Computed values

4H-CSi (P63mc, #186), W_C, polytype 4H, h site, charge q = +2, relaxed off-site into a configuration resembling W_i–V_C, free-carrier scattering omitted, defect density 1e20/cm³, directional average by r2SCAN + T-matrix and Boltzmann transport (remark: this method missed its lab check on dopants that give free carriers; the defect's scattering is probably a little low) → phonon thermal conductivity kph at 300 K for a Casimir length of 20 nm 19.6 W/(m·K), phonon thermal conductivity kph at 300 K for a Casimir length of 100 nm 32.7 W/(m·K), phonon thermal conductivity kph at 300 K for a Casimir length of 1000 nm 43.4 W/(m·K)
wurtzite AlN (P63mc), Ni on Al's site, charge -1, 2 unpaired electrons, no free-carrier scattering, 1e20 defects/cm³ by r2SCAN + T-matrix and Boltzmann transport (remark: this method missed its lab check on dopants that give free carriers; the defect's scattering is probably a little low; leaves out scattering by the defect's spin or reorientation) → κ_lat perpendicular to c at 300 K 131 W/(m·K), phonon thermal conductivity parallel to the c-axis at T = 300 K 137 W/(m·K)